Calculated properties

We ran PBEsol on HSE06 geometries on B on Mg's site next to Ga on Mg's site in MgO [Fm-3m] (charge +1, spin 1/2, about Cs symmetry, nucleus: Mg with 6 O at 2.04 to 2.12 Å and 1 B at 2.53 Å, 2.53 Å from the atom with the most spin) (remark: this charge is never the stable one; the isotropic part lacks core polarization) and found that its isotropic hyperfine constant a(²⁵Mg) is -6.70 MHz and its anisotropic ²⁵Mg hyperfine coupling constant b (A∥ = a + 2b) is -0.13 MHz.